Calculations on Pb5Se4Te (space group C2/m) (+1.5% uniaxial strain along [001]) with SevenNet-0 (machine-learned potential) yield an elastic strain energy of 0.648 meV per atom and a σ_uniaxial (tensile > 0) of 0.443 GPa.
Calculations on AlScN2 (space group No. 115) (-1% biaxial strain in the (001) plane) with SCAN yield an elastic strain energy of 1.465 meV per atom and a direction-averaged in-plane stress σ_ip (positive for tension) of -1.821 GPa.
With DFT-LDA, we obtain for ZrGeO4 (space group No. 65) (-0.75% biaxial strain in the (010) plane) an elastic strain energy of 2.612 meV per atom and a direction-averaged in-plane stress σ_ip (positive for tension) of -5.193 GPa.
With DFT (r2SCAN), we obtain for Mg2CdSe2Te (space group Cmc21) (-3% uniaxial strain along [100], other dimensions held) an elastic strain energy of 5.718 meV per atom and a σ_uniaxial (tensile > 0) of -2.132 GPa.